* ordered CdS₀.₂₅Se₀.₇₅ in P3m1: Stillinger-Weber (force field) volume 26.9 Å³/atom
* AgCd₂GaTe₄ in I4̄2m: PBEsol volume 31.9 Å³/atom